Computed values

We ran GGA-PBEsol on Ba2SrAu in #123 and found that its Debye temperature from elastic wave velocities is 128.1 K.
When TiIrCu in #63 (under 7.5 GPa pressure) is calculated with HSEsol, the computed E_gap is 0.0 eV.
We ran SevenNet-0 (machine-learned potential) on Ni2In-type MnCoGe and found that its frequency of the lowest Γ-point optical mode (negative values denote imaginary frequencies) is -85.03 cm^-1.
When Au2ZnSiTe4 in #82 is calculated with MACE-MPA-0 (machine-learned potential) (remark: without LO-TO splitting), the top zone-centre optical mode is 269 cm^-1.
When SrAuSn in #194 (same cell size and shape as BaAuSn) is calculated with r²SCAN, the c-axis resistivity–mean free path product is 53.56 10⁻¹⁶ Ω m².
When MgNi2Ga in #123 is calculated with r²SCAN (remark: doubtful), the cell length c is 3.226 angstrom.
When CdHf3N4 in #221 is calculated with GGA-PBEsol, the density of electronic states g(E) within roughly 0.2 eV on either side of the Fermi level is 0.160 states/eV per atom, the G_VRH is 149.7 GPa, the isotropic Young's modulus in the Voigt–Reuss–Hill (VRH) scheme is 375.2 GPa, the C11 is 505.6 GPa, the C12 is 127.3 GPa and the C44 is 128.0 GPa.
We ran HSE on V2Ir3 in Immm (at 12 GPa) and found that its frequency of the lowest Γ-point optical mode (negative values denote imaginary frequencies) is 93.83 cm^-1.
We ran HSE on Ti3TaIn2 in P4/mmm (at 5 GPa) and found that its computed E_gap is 0.0 eV.
We ran r²SCAN on BaPb3Te4 in #65 (remark: without LO-TO splitting) and found that its top zone-centre optical mode is 113 cm^-1.
We ran GGA-PBEsol on CoCuPd8 in #65 (under 3 GPa pressure) and found that its frequency of the lowest Γ-point optical mode (negative values denote imaginary frequencies) is 91.37 cm^-1.
We ran r²SCAN on Ag3PO4 in #164 (ε_[11-20] = +0.5%, uniaxial) and found that its frequency of the lowest Γ-point optical mode (negative values denote imaginary frequencies) is 32.55 cm^-1.